According to r²SCAN+D4, a neutral missing S atom (next to 2 Au) in LaAuS2 (Pc) (32-atom cell, from the pure elements) has an energy of formation of 2.4 eV. According to PBEsol, SrCa2Au (P4mm) has a lattice parameter a of 3.751 Å and a length of lattice vector c of 9.497 Å.